Ta4Co7Ge6 (space group Im-3m)
functional: DFT-PBE
density of states within about 0.4 eV of the Fermi energy: 0.785 states/eV per atom
spin polarization near E$_F$: 16.77 %
modulus of rigidity (Hill average): 87.47 GPa
aggregate Young's modulus Y (VRH): 229.2 GPa
single-crystal elastic constant C11: 300.2 GPa
single-crystal elastic constant C12: 151.4 GPa

monoclinic Al$_3$B$_5$As$_8$ (space group Cm), biaxially strained by -2% in the (010) plane
functional: DFT (LDA)
density of states within about 0.4 eV of the Fermi energy: 0.096 states/eV per atom
strain energy per atom: 8.612 meV/atom
mean in-plane stress σ$_∥$ (positive = tensile): -4.242 GPa

monoclinic Ti$_3$VO$_8$ (titanium vanadium oxide) (space group C2/m)
functional: DFT-PBEsol
remark: doubtful
density of states within about 0.4 eV of the Fermi energy: 0.286 states/eV per atom
spin polarization near E$_F$: 83.04 %

orthorhombic AlB$_7$P$_8$ (space group Imm2), under an applied pressure of 1.5 GPa
functional: PBE+D2
density of states within about 0.4 eV of the Fermi energy: 0.064 states/eV per atom

trigonal Sc$_3$B$_5$N$_8$ (space group P3m1), lattice parameters set to Al$_3$B$_5$N$_8$ values
functional: r²SCAN+D3(BJ)
density of states within about 0.4 eV of the Fermi energy: 0.238 states/eV per atom

WMo2ReS8 (space group P-6m2), ε = +3% along [11-20], all other strain components zero
functional: GFN1-xTB (tight binding)
density of states within about 0.4 eV of the Fermi energy: 0.203 states/eV per atom
strain energy per atom: 6.820 meV/atom
axial stress under uniaxial loading (tensile positive): 4.109 GPa

W2Mo5CrN8 (space group Pm), -1% uniaxial strain along [010]
functional: MS2
density of states within about 0.4 eV of the Fermi energy: 0.386 states/eV per atom

orthorhombic InLi$_3$O$_2$ (indium lithium oxide) (space group Cmme)
functional: DFT-r2SCAN
density of states within about 0.4 eV of the Fermi energy: 0.145 states/eV per atom

orthorhombic Ir$_5$Ni$_3$Ge$_4$ (iridium nickel germanide) (space group Pmm2), under an applied pressure of 6 GPa
functional: DFT-r2SCAN
density of states within about 0.4 eV of the Fermi energy: 0.533 states/eV per atom

orthorhombic Ti$_3$Co$_2$Ni$_2$Si$_5$ (titanium cobalt nickel silicide) (space group Pmm2)
functional: DFT-r2SCAN
density of states within about 0.4 eV of the Fermi energy: 0.372 states/eV per atom

hexagonal Mg$_{14}$AlSb (magnesium aluminum antimonide) (space group P$\bar{6}$m2), biaxially strained by -3.6% in the (10$\bar{1}$0) plane, cell otherwise fixed
functional: BLYP
remark: doubtful
density of states within about 0.4 eV of the Fermi energy: 0.365 states/eV per atom
strain energy per atom: 17.16 meV/atom

ScB7N8 (space group Pmm2)
functional: DFT (LDA)
density of states within about 0.4 eV of the Fermi energy: 0.094 states/eV per atom

monoclinic Ge$_4$S$_5$Te$_3$ (space group Cm)
functional: PBE+SOC
density of states within about 0.4 eV of the Fermi energy: 0.368 states/eV per atom

MgCuO2 (space group P-6m2), P3m1 ordered phase, 50% dissimilar pairs
functional: DFT (LDA)
density of states within about 0.4 eV of the Fermi energy: 0.406 states/eV per atom
energy per atom referenced to the P3m1-ordered phase with 25% unlike pairs: -113.8 meV/atom

TiTa2NbAl12 (space group Pmmm), +4.5% shear strain between [010] and [001]
functional: DFT (LDA)
density of states within about 0.4 eV of the Fermi energy: 0.252 states/eV per atom

hexagonal intermetallic BaZrNi$_{10}$ (space group P6/mmm)
functional: DFT-PBEsol
density of states within about 0.4 eV of the Fermi energy: 1.203 states/eV per atom
spin polarization near E$_F$: -33.67 %
largest atomic spin magnetic moment: 0.364 Bohr magnetons

hexagonal AuInTe$_2$ (gold indium telluride) (space group P$\bar{6}$m2)
functional: r²SCAN+rVV10
density of states within about 0.4 eV of the Fermi energy: 0.462 states/eV per atom

monoclinic Y$_2$Sc$_2$AlInP$_6$ (space group P2/m)
functional: DFT-PBEsol
density of states within about 0.4 eV of the Fermi energy: 0.200 states/eV per atom

ullmannite (nickel antimony sulfide)
functional: DFT-PBEsol
density of states within about 0.4 eV of the Fermi energy: 0.439 states/eV per atom

CrNb3S6 (space group P6322), +1.5% biaxial strain in the (10-10) plane, other dimensions held
functional: DFT-PBEsol
remark: doubtful
density of states within about 0.4 eV of the Fermi energy: 0.260 states/eV per atom
strain energy per atom: 5.119 meV/atom

L10 MnPd (space group P4/mmm), +1.5% shear deformation between [100] and [001]
functional: DFT-PBE
density of states within about 0.4 eV of the Fermi energy: 0.464 states/eV per atom
largest atomic spin magnetic moment: 3.823 Bohr magnetons
strain energy per atom: 0.924 meV/atom
tangential stress: 1.349 GPa
experiment: unstrained MnPd (CuAuI type, P4/mmm): ordered moment = 4.4 μB (for Mn, 298 K, neutron diffraction)

rhombohedral TiCrN$_2$ (titanium chromium nitride) (space group R$\bar{3}$m)
functional: DFT (LDA)
density of states within about 0.4 eV of the Fermi energy: 0.546 states/eV per atom
spin polarization near E$_F$: 12.98 %
largest atomic spin magnetic moment: 2.009 Bohr magnetons

rhombohedral Bi (space group R-3m)
functional: DFT-PBEsol
remark: doubtful
density of states within about 0.4 eV of the Fermi energy: 0.193 states/eV per atom

orthorhombic intermetallic TiVGa$_5$ (space group Pmc2$_1$), biaxially strained by +2% in the (010) plane, cell otherwise fixed
functional: PW91
density of states within about 0.4 eV of the Fermi energy: 0.520 states/eV per atom